| Crystal | Case | Method | Remark | Q$_{Bader}$ of C (ground state) [e] | Bader charge on C in the core-hole state, including the charge of the hole [e] | Increase in the adsorbate's Bader electron population with the core hole (an overestimate of the charge transfer) |
|---|---|---|---|---|---|---|
| fluorinated monoclinic HfO$_{2}$(001) with 7.6 × 10¹⁴ bridging F atoms/cm² | C atom (bonded to 3 H and C; C-C 1.53 Å) of intact adsorbed ZnEt2, 0.95 nm⁻² coverage | r²SCAN on r²SCAN+rVV10 geometries | one of several forms of this termination; the surface is metastable, as it has a lower form | 0.00 | -1.07 | 0.11 |